DFT results

tetragonal LaMnSiN (space group P4/nmm, tetragonal)
functional: DFT (r2SCAN)
remark: doubtful; without LO-TO splitting
top zone-centre optical mode: 713 cm-1

La6GaPb2 (space group Amm2)
functional: SevenNet-l3i5 (machine-learned potential)
remark: doubtful: it relaxed to a cell whose proportions differ from the given one's by over 8%; without LO-TO splitting
top zone-centre optical mode: 141 cm-1

trigonal Cs2Li4WO6 (space group P-3m1, trigonal)
functional: DFT (PBEsol)
remark: without LO-TO splitting
top zone-centre optical mode: 769 cm-1

FeRhNi6 (space group Fmmm)
functional: MACE-MPA-0 (machine-learned potential)
remark: without LO-TO splitting
top zone-centre optical mode: 251 cm-1

monoclinic ScAsRu2O6 (space group C2/m, monoclinic)
functional: MACE-MPA-0 (machine-learned potential)
remark: without LO-TO splitting
top zone-centre optical mode: 979 cm-1

rhombohedral C6H18Cr2N12 (space group R-3, rhombohedral)
functional: rVV10
remark: without LO-TO splitting
top zone-centre optical mode: 3391 cm-1

MgPd6In (space group P4/mmm)
functional: DFT (PBEsol)
remark: without LO-TO splitting
top zone-centre optical mode: 267 cm-1

CdAl2HfO6 (space group P-6m2)
functional: SevenNet-0 (machine-learned potential)
remark: without LO-TO splitting
top zone-centre optical mode: 707 cm-1

rhombohedral Sc5Hf3As8 (space group R-3m, rhombohedral)
functional: SevenNet-l3i5 (machine-learned potential)
remark: without LO-TO splitting
top zone-centre optical mode: 226 cm-1

cubic LaHf (space group Pm-3m, cubic)
functional: hybrid DFT (HSE06)
remark: without LO-TO splitting
top zone-centre optical mode: 125 cm-1

cubic SrPbO3 (space group Pm-3m, cubic)
functional: DFT (PBEsol)
remark: without LO-TO splitting
top zone-centre optical mode: 624 cm-1

CuCr2IO6 (space group R3)
functional: CHGNet 0.3.0 (machine-learned potential)
remark: without LO-TO splitting
top zone-centre optical mode: 556 cm-1

orthorhombic LaY2RhPd2Ge3 (space group Amm2, orthorhombic)
functional: MACE-MPA-0 (machine-learned potential)
remark: without LO-TO splitting
top zone-centre optical mode: 193 cm-1

Cu3In2Sb (space group P4/mmm)
functional: PET-OMAD-S (machine-learned potential)
remark: doubtful: it relaxed to a cell whose proportions differ from the given one's by over 8%; without LO-TO splitting
top zone-centre optical mode: 135 cm-1

PbFI, two-dimensional structure, ε_yy = +2%, other strain components zero, y in-plane and ⊥ shortest lattice vector
functional: DFT (PBEsol)
remark: without LO-TO splitting
top zone-centre optical mode: 325 cm-1

orthorhombic Mn2Ni3Au3 (space group Pmmm, orthorhombic)
functional: DFT (r2SCAN)
remark: without LO-TO splitting
top zone-centre optical mode: 232 cm-1